First-principles data

Within RPBE//rev-vdW-DF2, the reaction Rh(MeCp)(chd)* → Rh(MeCp)* + chd* on Rh(211) precovered with 7.3 CO per nm² (1.78 nm² cell, chd: 1,3-cyclohexadiene) (remark: the saddle has no imaginary mode on a rigid slab; the layer rearranges into a higher form than its reference, and a lower one may exist; the saddle is mainly another motion than the bond's breaking; the clean surface's value is doubtful; it binds differently on the clean surface) is found to have a transition-state energy relative to that on the clean surface, both referenced to the gas phase of 3.73 eV.
the reaction IrF6* → IrF5* + F* on Ir(211) precovered with 3.7 B per nm² (1.09 nm² cell) was studied in rev-vdW-DF2 (remark: this method missed its lab check on clean surfaces' barriers; the clean surface was searched harder than the layer; the clean surface's value is doubtful; further bonds break past the saddle), where its transition-state energy relative to that on the clean surface, both referenced to the gas phase equals -1.20 eV.